Computed values

PET-MAD-S 1.6+D3(BJ) (machine-learned potential) run on InGa2Sb3 (space group Imm2) finished: bulk modulus = 47 GPa
PET-OMat-S (machine-learned potential) run on Ta3Pb3Se4S2 (space group P321) finished: bulk modulus = 59 GPa
PBE+D3 run on GaAl2AsP2 (space group Imm2) finished: bulk modulus = 79 GPa
rigid-ion Morse (force field) run on manganese cobalt tin oxide MnCoSn2O6 (space group R3) (remark: not the ground state) finished: bulk modulus = 145 GPa
PBE run on indium aluminum phosphide In4AlP5 (space group I-4) finished: bulk modulus = 63 GPa
MACE-MPA-0 (machine-learned potential) run on zirconium titanium oxide Zr3TiO8 (space group C222) finished: bulk modulus = 159 GPa
LDA run on MgCd2ZnTe4 (space group I-4) finished: bulk modulus = 47 GPa
PET-MAD-S 1.6 (machine-learned potential) run on Ba2Si3Ge (space group Imm2) finished: bulk modulus = 44 GPa